Calculated properties

Compound & Space group & System & Functional & Result \\
\hline
Hg4ZnSe4Te & Imm2, no. 44 & ε_biax = -1% in the (001) plane & DFT-PBEsol & volume 28.6 Å³/atom \\
VGaF3 & Pm-3m, no. 221 & ε_biax = +1% in the (001) plane & PBEsol+DMFT & largest lasting moment of a d shell in the paramagnet 2.950 μB; largest instantaneous moment of a d shell 2.991 μB \\